Calculated properties

## rhombohedral Ga5N2As2Sb (space group No. 160)
DFT-r2SCAN results
volume: 19.0 Å³ per atom